Simulation summary

crystal; case; theory; Ag–O distance for the 3 nearest O atoms among the neighbors of Ag and of its initial site [Å]; Ag–O bond-stretching force constant k (3 closest O among the neighbours of Ag and of its original site) [eV/Å²]; d(Ag–O) for the 4th–6th nearest O atoms among those neighbouring Ag or its original site [Å]; k_stretch(Ag–O) for the 4th–6th closest O to Ag among those adjacent to it or to its initial site [eV/Å²]
alpha-aluminium oxide; Ag-on-Al substitution, net charge -2, off-centre Ag in the optimised geometry; HSE06; 2.06; 12.0; 2.51; 2.3